Simulation summary

compound; symmetry; system; method; remark; result; lab value
Sc2InGaO6; R-3; R-3 order with 100% unlike pairs; DFT-PBE; doubtful: it includes the strain energy of another functional's geometry; configurational energy (R3 ordering taken as zero) 7.908 meV/atom; -
InTe; -; atomically thin sheet, biaxial strain ε_∥ = +0.5%; DFT (LDA); -; ionisation energy 5.59 eV; -
TiO2; P42/mnm; on the lattice of GeO2; GW (G0W0 from PBE); -; calculated band gap 3.41 eV; unstrained TiO2 (rutile, P42/mnm): band gap = 3.05 eV (crystalline)
BaTiO2S; Pmm2; -2.4% equibiaxial strain in (010), other strain components zero; DFT-PBE; -; "E_strain 12.78 meV/atom; mean in-plane stress (negative in compression) -4.843 GPa"; -
Pb4Mg4S7Se; Cm; (100) in-plane biaxial strain of +1%; DFT-PBEsol; -; "hole effective mass m_h* harmonically averaged over directions 0.394 m_e; E_strain 0.655 meV/atom; mean in-plane stress (negative in compression) 0.418 GPa"; -
W2SSeTe2; P3m1; -; rev-vdW-DF2; -; heat of formation -0.35 eV per atom; -
HfGeSi4N8; Pm; (001) in-plane biaxial strain of +2.4%; DFT-PBEsol; -; "a-axis lattice constant 7.990 Å; b lattice parameter 3.088 Å; lattice parameter c 7.796 Å; mass density 4.680 g/cm^3; mean nearest-neighbour distance 1.771 Å; shortest bond length from Hf to its first coordination sphere 1.952 Å"; -
NbWTiS6; -; atomically thin sheet; DFT-PBE; -; density of states N(E) averaged over approximately E_F ± 0.2 eV 0.481 states/eV per atom; -